DFT results

Crystal	Symmetry	System	Theory	Remark	Result
GeS₂ glass	-	one Cl2 molecule, at one cell's bottleneck, in a ring of 9 Ge and 9 S atoms, centred 2.16 Å from the nearest atom of the undisturbed glass, closest contact Cl to S 3.08 Å	transition-state theory on r2SCAN+rVV10	not checked against measurements; a learned potential made the glass; for the intact gas, which may also react with the glass; one of the path's saddles is unconfirmed, so the barrier may be too low; uncertain by an order of magnitude or more; a real film may be far more permeable	log10 of the permeability in mol/(m s Pa) (that cell's, dilute gas, 200 °C) -18.2; log10 of the permeability in mol/(m s Pa) (that cell's, dilute gas, 400 °C) -17.3
hydroxylated α-Al2O3(0001), with 15.3 bridging OH per nm²	-	band of the Al-O stretch of OH bonded to two Al (mixed with the Al-O stretch of OH bonded to two Al and Ru; one mode per cell) at the reacting site after the step O-H* + Ru(EtCp)2 → O-Ru(EtCp)* + EtCpH, 1.4 nm² cell	DFT (PBEsol)	not checked against measurements; the product may have lower forms; less sure, as it couples to atoms that were held; rough, from few k-points	infrared intensity (per cell, summed over both in-plane directions) 4.8 km/mol
N vacancy close to the Si(001)/Si₂N₂O interface	-	4.3 Å into the amorphous Si₂N₂O from interface 1, site bonded to 3 Si, EF at the VBM of Si, vs. N₂ molecules	hybrid DFT (HSE06)	one site in one model; not checked against measurements	formation energy (charge +1) 3.17 eV; formation energy (charge 0) 3.47 eV; formation energy (charge -1) 4.52 eV
In₃AlAs₄	No. 215	Te at the As position (TeAs), atomically ordered alloy	DD-RSH-CAM + a hydrogenic model with r2SCAN's band mass	spin-orbit coupling matters here, and is left out; this method missed its lab check	transition level above valence band (+1/0) 1.15 eV; transition level below conduction band (+1/0) 0.00 eV